DFT results

| Crystal | Symmetry | Functional | Shear modulus (Hill average) [GPa] | Young's modulus (Hill average) [GPa] | Elastic constant C11 [GPa] | Elastic constant C12 [GPa] | Elastic constant C13 [GPa] | Elastic constant C33 [GPa] |
|---|---|---|---|---|---|---|---|---|
| TaCu8 | I4/mmm | SevenNet-0 (machine-learned potential) | 33.48 | 92.60 | 171.7 | 101.0 | 119.7 | 165.2 |